Simulation summary

When a 3-atom Cu nanocluster on the Si(100)-(2×1) surface whose dimer atoms are each terminated by one F (lowest-energy configuration found, surface reaction allowed) is calculated with r²SCAN+rVV10 (remark: this method missed its lab check; an atom lies within the surface; includes the cost of raising sunken adatoms to the surface; it reacts with the surface, and a lower structure may well be missing), the average adatom–adatom binding energy per atom of the cluster, isolated-adatom reference (positive = attractive) is 0.51 eV. When the gas-phase dissociative ionization e⁻ + Al(dmae) → Al + dmae⁺ (rearranged) + 2 e⁻ (dmae: 2-dimethylaminoethoxo) is calculated with ωB97M-V//ωB97X-D3(BJ) (remark: not checked against measurements), the thermodynamic energy threshold E_thr at 0 K is 10.16 eV. We ran ωB97M-V without VV10//ωB97X-D3(BJ) on gaseous MoH6 (name: molybdenum hexahydride) (remark: not checked against measurements) and found that its mean static electronic polarisability is 7.31 Å3. When Ru₂YSi₂ (I4/mmm) (at the r2SCAN equilibrium geometry) is calculated with LAK, the ballistic conductance per unit area across the (001) plane is 0.674 ×10¹⁵ S/m², the ballistic conductance per unit area across the (100) plane is 0.524 ×10¹⁵ S/m², the ballistic conductance per unit area across the (110) plane is 0.497 ×10¹⁵ S/m², the ballistic conductance per unit area across the (101) plane is 0.553 ×10¹⁵ S/m² and the ballistic conductance per unit area across the (111) plane is 0.502 ×10¹⁵ S/m². When an O vacancy in amorphous In-Zn oxide (In:Zn = 2:1) (168-atom sample no. 6) is calculated with hybrid DFT (HSE06) (remark: a learned potential made the glass; not checked against measurements; the RPA puts such levels lower in energy), the depth of the thermodynamic transition level ε(+2/0) below the CBM, using the most stable site for each charge is -0.36 eV. When an O vacancy near the amorphous-Al₂O₃/bixbyite-In₂O₃(001) interface (0.0 Å into the amorphous Al2O3 from interface 2, total charge 0, reaction: the O vacancy + H2 → 2 H on its cations) is calculated with HISS + transition-state theory with a kT/h prefactor (remark: one path at one site in one model; not checked against measurements), the log10(k_forward [s⁻¹]), ZPE included, at 125 °C is 9.4, the log10(k_forward [s⁻¹]), ZPE included, at 400 °C is 11.1, the decadic logarithm of the ZPVE-corrected rate constant of the reverse reaction in s⁻¹ at 125 °C is 3.4 and the decadic logarithm of the ZPVE-corrected rate constant of the reverse reaction in s⁻¹ at 400 °C is 7.5. We ran r²SCAN on r²SCAN+rVV10 geometries on a surface Ru atom (bonded to 9 Ru, and to N and Mo of the adsorbate; 0.2 Å above the adsorbate-free surface's top heavy atom; one of 3 alike) beside intact adsorbed Mo(NMe2)4 on pristine Ru(0001) (surface coverage 0.99 nm⁻²) and found that its Q_Bader of Ru (ground state) is 0.04 e, its atoms-in-molecules (AIM) charge on Ru with the core vacancy present and its charge counted is -0.24 e and its range of initial-state Ru 3d5/2 core-level shifts among like atoms (max − min) is 0.06 eV. When an O atom (bonded to 4 Zn; 3.04 Å from the defect) at interstitial H (charge +1; as a hydroxyl; nearest metals Zn at 2.5 Å, In at 2.5 Å, Zn at 2.8 Å, In at 2.8 Å and Zn at 2.8 Å) in amorphous phase of In-Ga-Zn-O with 1:3:6 cation stoichiometry is calculated with DFT (r2SCAN) (remark: such values missed their lab check; a learned potential made the glass), the C_Q (e²qQ/h) of ¹⁷O is 1.88 MHz and the quadrupolar asymmetry parameter η_Q is 0.70. When tetragonal (P42/nmc) HfO2 with Ce on 6.25% of the cation sites (clamped to the polar phase's (111) plane at -1% biaxial strain, in its own lowest orientation, one quasi-random Hf30Ce2O64 cell) is calculated with DFT (LDA) (remark: not checked against measurements; the tetragonal cell is distorted, and is tetragonal only on average), the calculated bandgap (counting any defect levels) is 2.44 eV. We ran DFT (r2SCAN) on an O atom (bonded to 1 Ga and 2 Zn; 3.70 Å from the defect) at an O vacancy holding one H (charge +1; as H on metal; the missing O was bonded to 2 Ga and 1 Zn; nearest metals Ga at 1.7 Å, Zn at 1.9 Å, Ga at 2.1 Å, Ga at 2.9 Å and In at 3.5 Å) in amorphous In-Ga-Zn oxide (In:Ga:Zn = 1:3:2) (remark: not checked against measurements; a learned potential made the glass; without the cell's charged background, about 0.2 eV higher per unit of positive charge; with the core hole its sign may differ) and found that its O 1s binding energy shift in the initial-state approximation, relative to the O mean in the pristine film is -0.33 eV and its initial-state oxygen 1s core-electron binding energy minus that of the same atom without the defect is 0.09 eV. We ran ωB97M-V//r²SCAN+rVV10 on the reaction N-AlMe2* + NH3 → N-AlMe(NH2)* + CH4 (co-reactant's ligand exchange; following N-H* + AlMe3 → N-AlMe2* + CH4; the grafted Al is bonded to one N and two NH2 of the surface) on β-Si₃N₄(0001) bearing 6.0 NH₂ groups and 6.0 NH groups per nm² (1.50 nm² surface cell) (remark: r2SCAN+rVV10 missed its lab check on barriers) and found that its activation barrier relative to the adsorbed state is 1.77 eV, its TS energy vs. separated reactants is 1.40 eV and its activation energy of the reverse reaction starting from the adsorbed products is 2.37 eV. We ran hybrid DFT (HSE06) on a vacancy of Zn next to interstitial H in InGaZnO4 (P2/m) (Ga and Zn ordered in rows, charge 0, spin 1/2, about C1 symmetry, nucleus: O with 2 Ga at 1.86 to 2.11 Å and 2 Zn at 2.03 Å, 2.69 Å from the atom with the most spin) (remark: this charge is never the stable one) and found that its ¹⁷O A-tensor eigenvalue of smallest magnitude is 3.44 MHz, its intermediate-magnitude principal value of the ¹⁷O hyperfine tensor is 3.67 MHz, its principal component of A(¹⁷O) with the largest absolute value is -16.7 MHz and its core correction A_1c to the ¹⁷O Fermi-contact hyperfine coupling is 5.41 MHz. We ran transition-state theory with Eckart tunneling on ωB97M-V//ωB97X-D3(BJ) on the gas-phase oxidative addition RhCl(CO) + NH3 → RhH(NH2)Cl(CO) (remark: this method missed its lab check on rates; needs a change of spin, so may be far slower; may be far slower at low pressure) and found that its common logarithm of the limiting high-pressure second-order rate constant in cm³/(molecule·s) at 100 °C via the singlet pathway is -19.6, its common logarithm of the limiting high-pressure second-order rate constant in cm³/(molecule·s) at 200 °C via the singlet pathway is -18.1, its common logarithm of the limiting high-pressure second-order rate constant in cm³/(molecule·s) at 300 °C via the singlet pathway is -17.2 and its common logarithm of the limiting high-pressure second-order rate constant in cm³/(molecule·s) at 400 °C via the singlet pathway is -16.4. When the reaction O-H* + HfCp(NMe2)3 → O-Hf(C5H5)(NMe2)2* + HNMe2 (first ligand exchange) on hydroxylated monoclinic ZrO2(001), with 7.5 bridging OH per nm² (1.07 nm² supercell) is calculated with transition-state theory on HSE06-D3(BJ)//r²SCAN+rVV10 (remark: r2SCAN+rVV10 missed its lab check on barriers; crowded by its periodic images), the log10 k for the surface reaction of the adsorbed reactant (k in s⁻¹, 100 °C) is 8.5, the log10 k for the surface reaction of the adsorbed reactant (k in s⁻¹, 200 °C) is 9.2, the log10 k for the surface reaction of the adsorbed reactant (k in s⁻¹, 300 °C) is 9.7 and the log10 k for the surface reaction of the adsorbed reactant (k in s⁻¹, 400 °C) is 10.0. We ran DD-RSH-CAM on Mg on Al's site in YAG (Y3Al5O12) (Ia-3d) (on the 16a site with 6 O neighbours at a mean 1.92 Å) and found that its nearest-neighbour Mg–O distance, charge state +1 is 1.93 Å, its Mg off-site displacement, q = +1 is 0.25 Å, its nearest-neighbour Mg–O distance, charge state -1 is 2.06 Å and its Mg off-site displacement, q = -1 is 0.00 Å. When 2H-WS₂ (space group P63/mmc) doped with 2.3×10²¹ cm⁻³ vanadium occupying 12.5% of the tungsten sites (bulk layered material, ordered neutral dopants, lattice constants fixed at pristine r2SCAN+rVV10 values, SOC neglected) is calculated with r²SCAN on r²SCAN+rVV10 geometries (remark: not checked against measurements), the mean energy of the lowest majority-spin V d level in the valence band (above the valence band edge) is -1.18 eV, the bottom of the lowest majority-spin V d level in the valence band (above the valence band edge) is -1.36 eV, the top of the lowest majority-spin V d level in the valence band (above the valence band edge) is -1.01 eV, the filling of the lowest majority-spin V d level in the valence band is 100 % and the share on V of the lowest majority-spin V d level in the valence band is 32 %. We ran DFT (r2SCAN) on Sb_N at the inversion domain boundary with the IDB* structure on the (101̄0) plane in InN (P6₃mc) (in the q = 0 charge state) (remark: not checked against measurements) and found that its segregation energy at the site closest to the fault plane (negative = bound) is 0.123 eV and its E_seg at the most stable site near the fault, negative for binding is -0.024 eV. When Tl-substituted SiGe (F-43m, Ge-site dopant fraction 6.25%, dopant concentration 1.5×10²¹ cm⁻³) (ordered alloy supercell, periodic charge-neutral doping, pristine r2SCAN lattice constants, SOC not included) is calculated with LAK on r²SCAN geometries (remark: not checked against measurements), the rms hole–impurity matrix element times supercell volume at momentum transfer 0.80 Å⁻¹, 0.36 eV from the band edge is 160 eV Å³. When the C_O defect in monoclinic HfO₂ (3-fold Hf-coordinated O site, mean distance 2.08 Å, total magnetic moment 0 μB for q = +4 and 1 μB for q = +3, metastable configuration for q = +4) is calculated with hybrid DFT (HSE06) (remark: it has rearranged away from the named sites; such values missed their lab check), the reorganisation energy λ for q = +4, starting at the q = +3 equilibrium geometry is 1.36 eV, the electron–phonon coupling strength (Huang–Rhys factor) in charge state +4, from the geometry of charge state +3 is 37, the effective phonon energy ħΩ in charge state +4, along the +4/+3 configuration coordinate is 32 meV, the reorganisation energy λ for q = +3, starting at the q = +4 equilibrium geometry is 1.35 eV, the electron–phonon coupling strength (Huang–Rhys factor) in charge state +3, from the geometry of charge state +4 is 37 and the effective phonon energy ħΩ in charge state +3, along the +4/+3 configuration coordinate is 32 meV. When the gas-phase reaction MoH2Cp2 + Si(OH)4 → MoH2(OSi(OH)3)Cp + CpH (second reactant: a molecular model of a silanol, in a model with no Si-H; surface modeled: silica) is calculated with transition-state theory with Eckart tunneling on r²SCAN-D4//ωB97X-D3(BJ) (remark: not checked against measurements; part of the path wasn't followed, so the barrier may be higher), the log₁₀ of the rate coefficient in cm³ molecule⁻¹ s⁻¹ at 100 °C in the high-pressure limit is -33.0, the log₁₀ of the rate coefficient in cm³ molecule⁻¹ s⁻¹ at 200 °C in the high-pressure limit is -29.3, the log₁₀ of the rate coefficient in cm³ molecule⁻¹ s⁻¹ at 300 °C in the high-pressure limit is -26.9 and the log₁₀ of the rate coefficient in cm³ molecule⁻¹ s⁻¹ at 400 °C in the high-pressure limit is -25.2. We ran hybrid DFT (HSE06) on Na on In's site in bixbyite In2O3 (Ia-3) (charge -1, spin 1/2, on the In site with 6 O at a mean 2.18 Å, about C1 symmetry, nucleus: In with 6 O at 2.12 to 2.22 Å, 2.16 Å from the atom with the most spin) (remark: this charge is never the stable one; the isotropic part lacks core polarization) and found that its isotropic hyperfine coupling constant a_iso for ¹¹⁵In is -108 MHz and its anisotropic ¹¹⁵In hyperfine interaction constant b (A∥ = a + 2b) is -2.32 MHz. We ran rev-vdW-DF2 on the reaction Mo(OH)Cl4* → MoOCl4* + H* on Mo(110) (remark: further bonds break past the saddle) and found that its oxygen-hydrogen distance in the activated complex (bond being broken) is 1.30 Å, its imaginary frequency of the transition state (magnitude, rigid slab) is 1472 cm⁻¹, its Bader charge on the adsorbate in the transition state (net) is -2.03 e and its E_ZPE(TS) − E_ZPE(IS) is -0.20 eV. When an ordered monolayer of the phosphonic acid C4H11O3P (R-PO(OH)2 → RPO3H* + ½ H2, R = butyl) on pristine Ta(110) is calculated with optB88-vdW on rev-vdW-DF2 geometries (remark: this kind of calculation missed its lab check; at one density or more, a proton has passed between the heads, so the equation gives their average form), the energetically most favorable coverage on a per-molecule basis (out of 3.72, 4.35 and 5.21) is 4.35 molecules/nm². When H loss from cyclic C(CH₂CH₃)CH₂CH₂CH₂CH₂* to cyclic C(CH₂CH₃)CH₂CH₂CH₂CH* and adsorbed H on Si-terminated CoSi₂(111) is calculated with harmonic transition-state theory on optB88-vdW//rev-vdW-DF2 (remark: the same calculation in rev-vdW-DF2 missed its lab check on barriers), the base-10 logarithm of the forward reaction rate constant in s⁻¹ at 200 °C is 3.2, the base-10 logarithm of the forward reaction rate constant in s⁻¹ at 300 °C is 5.0, the base-10 logarithm of the forward reaction rate constant in s⁻¹ at 400 °C is 6.3 and the log10(k_rev/s⁻¹) at 300 °C, per site at unit coverages is 5.0. We ran a collision-limit estimate on PBE0-D3(BJ) on the gas-phase reaction AsMe2(NEt2) → AsMe2 + NEt2 (remark: not checked against measurements) and found that its log10(k∞,max/s⁻¹) at 200 °C is -4.5, its log10(k∞,max/s⁻¹) at 300 °C is -0.3 and its log10(k∞,max/s⁻¹) at 400 °C is 2.7. We ran CCSD(T)//ωB97X-D3(BJ) on the gas-phase DEA pathway from SiH₃OO to the fragment anion SiH₃⁻ and its neutral counterpart O₂ (parent molecule: silylperoxyl radical) (remark: not checked against measurements) and found that its thermodynamic energy threshold E_thr at 0 K is 0.72 eV. When splitting of CHNH₂* into co-products NH₂* and CH* on the (111) face of rhodium is calculated with RPBE//rev-vdW-DF2, the energy barrier for the surface reaction from the adsorbed initial state is 1.03 eV. We ran PBEsol on r²SCAN+rVV10 geometries on an orthorhombic (Pca2_1) Hf₀.₅Zr₀.₅O₂(001) ferroelectric capacitor with Mo(110) electrodes at zero bias (8 cation planes thick, ordered alloy, bcc Mo strained to fit the film, abrupt single-domain model, polarization counted from cubic fluorite, with 1 O added for each outermost cation at its top interface, polarized toward the top interface) (remark: not checked against measurements; includes any change in the interface's reconstruction) and found that its energy relative to the stoichiometric interface (O₂ reference at 0 K, uncorrected) is -4.02 eV per O added. When Si–O bond cleavage in Si(OH)₂F-OSiH₃ (a cluster model of SiO₂) by aqueous NH₂OH attacking through its O atom (associative attack at 1 molar etchant, with 3 more water molecules included explicitly) is calculated with ωB97M-V/C-PCM//B3LYP-D4 (remark: this method missed its lab check), the Gibbs energy change ΔG for forming the prereaction complex from the separated reactants at 25 °C is 24.1 kJ mol⁻¹, the ΔG_TS1 relative to the sum of the isolated reactants (Si–O bond making, T = 25 °C) is 42.0 kJ mol⁻¹, the ΔG for forming the first intermediate, an adduct, from the separate reactants at 25 °C is 22.4 kJ mol⁻¹, the ΔG(separated reactants → TS2) at 25 °C (H transfer) is 77.7 kJ mol⁻¹, the free energy of intermediate 2 (an adduct) with respect to the isolated reactants at 25 °C is 72.1 kJ mol⁻¹ and the G(TS3, Si-O breaking) − ΣG(isolated reactants) at 25 °C is 77.1 kJ mol⁻¹. We ran ωB97M-V//ωB97X-D3(BJ) on the gas-phase dissociative electron attachment e⁻ + SiOCl(OH) → SiCl(OH)⁻ + O (remark: not checked against measurements) and found that its thermodynamic energy threshold E_thr at 0 K is 5.10 eV. We ran transition-state theory on r²SCAN+rVV10 on the reaction Si-O + H2O → Si-OH + H-O of one molecule with one Si-O bond in borosilicate glass with a 4:15 molar ratio of boron to silicon (model composition Si₃₀B₈O₇₂) (one representative site, d(Si–O) = 1.63 Å, ∠Si–O–Si = 124°, attacked Si bound to 4 O, leaving O to 2 Si) (remark: not checked against measurements; the glass is a bond-switching model; a higher saddle may lie on the way; no tunnelling or back reaction) and found that its log10 of the frequency factor in s⁻¹ at 25 °C, zero-point term included is 12.7, its decadic logarithm of the rate coefficient in s⁻¹ for a molecule in the site neighbouring the bond at 400 °C is -2.0, its log10(r/s⁻¹) for the per-bond rate r at 400 °C and an equilibrium gas pressure of 1 bar is -4.6, its log10 of the frequency factor in s⁻¹ at 400 °C, zero-point term included is 11.9, its decadic logarithm of the rate coefficient in s⁻¹ for a molecule in the site neighbouring the bond at 900 °C is 3.7 and its log10(r/s⁻¹) for the per-bond rate r at 900 °C and an equilibrium gas pressure of 1 bar is -0.4. We ran DFT (r2SCAN) on an O atom (bonded to 1 In and 2 Ga; 3.39 Å from the defect) at interstitial H (charge -1; as a hydroxyl; nearest metals Zn at 2.5 Å, Ga at 2.5 Å, In at 2.8 Å, Zn at 2.8 Å and In at 3.0 Å) in amorphous phase of In-Ga-Zn-O with 2:2:1 cation stoichiometry (remark: not checked against measurements; a learned potential made the glass; metals trap two of the electrons, and in HSE06 such forms are almost never as stable as charge +1; without the cell's charged background, about 0.2 eV higher per unit of positive charge; with the core hole its sign may differ) and found that its O 1s binding energy shift in the initial-state approximation, relative to the O mean in the pristine film is 0.17 eV and its initial-state oxygen 1s core-electron binding energy minus that of the same atom without the defect is -0.05 eV.